DFT results

| Crystal | Symmetry | Case | Theory | Remark | Result |
|---|---|---|---|---|---|
| In4TeSe2S | P3m1 | - | HSE06@PBE | - | calculated band gap 0.59 eV |
| Ruddlesden-Popper Sr2ZrO4 | - | +2.4% biaxial strain in the (001) plane | RPBE | doubtful | mean electron mass 0.59 m_e |